silicon, S_{Si}–v_{Si}, charge -1, spin 1/2, about Cs symmetry, nucleus: Si with 4 Si at 2.36 to 2.37 Å, 4.06 Å from the atom with the most spin, mean of 2 alike; HSE06 hybrid DFT (remark: sensitive to the k-mesh); net spin on the atom (in its Voronoi cell) 0.018 electrons; net s spin on the atom (in its PAW sphere) 0.002 electrons; net p spin on the atom (in its PAW sphere) 0.006 electrons; net d spin on the atom (in its PAW sphere) 0.001 electrons